ωB97M-V//ωB97X-D3(BJ) run on gaseous Mn(CO)4, name: tetracarbonylmanganese (remark: a ground state's spin is unsure) finished: spin degeneracy of the electronic ground state = 2